Computed values

Y₂ZrN₃ (space group P3̄m1) by r2SCAN meta-GGA → difference in %R between polarizations (λ = 555 nm) 2 points
Ba₄PbBi₃O₁₂ (space group R3̄) by r2SCAN meta-GGA → difference in %R between polarizations (λ = 555 nm) 1 points
Ge₃Te₂Se₆ (space group Cccm) by r2SCAN+rVV10 → difference in %R between polarizations (λ = 555 nm) 14 points
Tb₇P₂S₆ (space group Fm3̄m) by r2SCAN meta-GGA → difference in %R between polarizations (λ = 555 nm) 0 points